At the MACE-MPA-0 (machine-learned potential) level, ordered Sc0.5In0.5N (P3m1) shows a ΔE_f of -0.84 eV atom⁻¹.

At the SCAN level, Ba2LaTaO6 (Pmm2) (remark: doubtful: it includes the strain energy of another functional's geometry) shows a ΔE_f of -3.31 eV atom⁻¹.

According to PBE, Mn6RuPdN2 (P4/mmm) (remark: doubtful) has a ΔE_f of -0.24 eV atom⁻¹.

At the PBEsol level, Na6CS (R-3m) shows a ΔE_f of 0.25 eV atom⁻¹.

At the optB88-vdW level, SrPbSn2O6 (P4/mmm) (remark: doubtful: it includes the strain energy of another functional's geometry) shows a ΔE_f of -1.95 eV atom⁻¹.

At the PET-OMat-S (machine-learned potential) level, IrCu2Al3 (Fmm2) shows a ΔE_f of -0.28 eV atom⁻¹.

According to PBEsol, In2Au2O3S3 (C2) has a ΔE_f of -0.54 eV atom⁻¹.

According to PBEsol, ordered GaP0.25As0.5Sb0.25 (Cm) has a ΔE_f of -0.26 eV atom⁻¹.

At the PBE+U level, CdCoF4 (I41/a) shows a ΔE_f of -2.40 eV atom⁻¹.

According to LDA, TiMo2VS8 (P-6m2) (remark: doubtful: it includes the strain energy of another functional's geometry) has a ΔE_f of -1.33 eV atom⁻¹.

At the r²SCAN level, HfNbC2 (P4/mmm) shows a ΔE_f of -0.92 eV atom⁻¹.

According to AM05, Hf2ZrNb3N6 (P3m1) (remark: doubtful: it includes the strain energy of another functional's geometry) has a ΔE_f of -1.47 eV atom⁻¹.

At the PBEsol level, In2O3 (Pnma) shows a ΔE_f of -1.48 eV atom⁻¹. In experiments on In2O3 (Ia-3), the formation enthalpy is -221.3 kcal/mol (298 K).

At the r²SCAN level, ZrAg5Sn2 (Pmm2) shows a ΔE_f of -0.02 eV atom⁻¹.

At the r2SCAN+rVV10 level, TaPtS4 (P2/m) (remark: doubtful: it includes the strain energy of another functional's geometry) shows a ΔE_f of -0.75 eV atom⁻¹.

At the PBE+U level, Gd5B8Si2 (P4/mbm) shows a ΔE_f of -0.61 eV atom⁻¹.